Li₄N₆Si₂Sr₃ (space group C2/m), (001) slab, terminated by a half-occupied layer of Sr, with 2 Li beneath
functional: r2SCAN
calculated electronic band gap of the surface: 0.87 eV

BeCu₂S₄Si (space group I4̄2m), (001) slab, terminated by a half-occupied layer of Cu, with 2 S beneath
functional: r2SCAN
calculated electronic band gap of the surface: 1.75 eV